formula  system  theory  result
gaseous MoO(NEt2)4  -  PBE0-D3(BJ)  dipole moment 2.66 D; HOMO energy -5.56 eV; calculated HOMO-LUMO gap 3.87 eV; zero-point energy 1474.3 kJ/mol; standard entropy at 298 K 777 J/(mol K); harmonic wavenumber of the strongest infrared band 3045 cm-1
gaseous AsH2(OMe)  name: methoxyarsine  ωB97M-V without VV10//ωB97X-D3(BJ)  dipole moment 1.33 D
an isolated pair of neutral Br and Sr atoms  lowest electronic state found, positive if the Sr end is positive  scalar-relativistic r2SCAN  dipole moment (2.2 Å apart) 2.75 D; dipole moment (2.4 Å apart) 3.38 D
isolated neutral Ru–La atom pair  lowest electronic state found, positive if the La end is positive  scalar-relativistic r2SCAN  dipole moment (0.35 Å apart) -1.02 D; dipole moment (0.4 Å apart) -0.45 D; dipole moment (0.45 Å apart) 1.12 D; dipole moment (0.5 Å apart) 2.49 D; dipole moment (0.6 Å apart) -0.93 D; dipole moment (0.7 Å apart) 2.95 D
isolated neutral Sc–Ag atom pair  lowest electronic state found, positive if the Ag end is positive  scalar-relativistic r2SCAN  dipole moment (0.25 Å apart) 0.85 D; dipole moment (0.3 Å apart) -1.19 D; dipole moment (0.35 Å apart) -2.41 D; dipole moment (0.4 Å apart) -4.15 D; dipole moment (0.45 Å apart) -4.96 D; dipole moment (0.5 Å apart) -3.35 D
gaseous Pd(acac)2  from the crystal with space group P21/c, 2 formula units per primitive cell  rev-vdW-DF2  dipole moment 0.00 D; lowest harmonic wavenumber 35 cm-1; mean Pd-O bond length 1.990 Å
gaseous C5H10Ge (SMILES C#[C][Ge]([CH3])([CH3])[CH3])  from the crystal with space group P21, 6 formula units per primitive cell, hypothetical packing copied from the Si analogue  rev-vdW-DF2  dipole moment 0.86 D; mean Ge-C bond length 1.948 Å
gaseous Mo(NtBu)2H2  -  PBE0-D3(BJ)  dipole moment 2.25 D; HOMO energy -7.16 eV; calculated HOMO-LUMO gap 5.13 eV; zero-point energy 702.0 kJ/mol; standard entropy at 298 K 506 J/(mol K); harmonic wavenumber of the strongest infrared band 1273 cm-1